Calculated properties

r2SCAN meta-GGA predicts that a C dopant on a Se site in PdTeSe [P3m1] (1 out of 9) has a substitutional energy of 4.61 eV.

DFT (PBE) gives a Co dopant on an Al site in Ag2AlGaTe4 [I-4] (1 out of 4) (remark: doubtful) a substitutional energy of 1.76 eV.

DFT (PBEsol) predicts that the CoAl2 (11-20) surface [P-3m1] (t_film = 4.1 Å) has a magnetic moment of 0.32 μB/atom.

DFT-LDA gives Bi4SeS3Cl4 [Pm] (remark: doubtful: it includes the strain energy of another functional's geometry) a BiSCl–BiSeCl mixing energy (Pnma endmembers as reference) of 2.714 meV/atom.

DFT (PBEsol) predicts that a neutral Nb-on-Si antisite (site 4 of 4) in TiNbSi4 [Amm2] (30-atom cell) has a density of states within about 0.4 eV of the Fermi energy of 0.418 states/eV per atom.

PBE+D3(BJ) gives a neutral Sb vacancy defect (site 1 of 6) in Sb2TeSe [P3m1] (36-atom supercell, elemental reference states) (remark: doubtful) a formation energy E_f of 1.34 eV.

DFT (PBEsol) predicts that the La2Ni2I (11-20) surface [P-6m2] (t_film = 6.1 Å) has a work function φ of 3.18 eV.

DFT (PBEsol) predicts that Ga4Sc3AlO12 [P1] has a crystallographic density Dx of 4.665 g/cc, a mean nearest-neighbor separation of 1.875 angstrom, a lattice parameter along the a axis of 6.276 angstrom, a b of 6.447 angstrom, a c of 6.682 angstrom and an avg. distance from Al to its 4 NNs of 1.778 angstrom.